{"formula": "CaMg2CdSe4", "sg": "Fmmm", "xc": "PBEsol", "remark": "doubtful: it relaxed to a cell whose proportions differ from the given one's by over 8%", "volume [A^3/atom]": 22.3}
{"formula": "Co3Ni2", "sg": "P4/mmm, #123", "xc": "vdW-DF-cx", "remark": "doubtful: it includes the strain energy of another functional's geometry", "E_form [eV/atom]": 0.01}
{"formula": "La2Y3PdPt", "sg": "P-1, #2", "case": "+0.75% biaxial strain in the (001) plane", "xc": "vdW-DF-cx", "density of states within about 0.4 eV of the Fermi energy [states/eV per atom]": 1.205}
{"formula": "Ca2Au4GaGe3", "sg": "P-4m2, #115", "xc": "LDA", "density of states within about 0.2 eV of the Fermi energy [states/eV per atom]": 0.405}
{"formula": "ZnNi3S4", "sg": "P-43m, #215", "xc": "PBEsol", "volume [A^3/atom]": 15.8}
{"formula": "In3GaN3Sb", "sg": "P3m1, #156", "xc": "SCAN+rVV10", "density of states within about 0.2 eV of the Fermi energy [states/eV per atom]": 0.189}
{"formula": "MnFe2PtNi2", "sg": "P4mm, #99", "case": "+2% biaxial strain in the (001) plane", "xc": "PBEsol", "remark": "doubtful", "computed bandgap [eV]": 0.00}
{"formula": "Ni2CuAl", "sg": "Pmmn, #59", "xc": "r²SCAN", "density of states within about 0.2 eV of the Fermi energy [states/eV per atom]": 0.411}
{"formula": "C6H6F8O6", "sg": "C2/c, #15", "case": "at 1 GPa", "xc": "r²SCAN+D3(BJ)", "conduction-band effective mass [m_e]": 2.95}
{"formula": "NbSnSe4", "case": "two-dimensional (2D) nanosheet, +1% biaxial strain in its plane", "xc": "LDA", "density of states within about 0.2 eV of the Fermi energy [states/eV per atom]": 0.513}
{"formula": "FeIr2Zn", "sg": "P4/mmm", "xc": "LDA", "remark": "not the ground state", "net magnetization [μ_B/atom]": 0.36}
{"formula": "Ta2Mo5", "sg": "C2/m", "xc": "EAM (force field)", "K0 [GPa]": 241}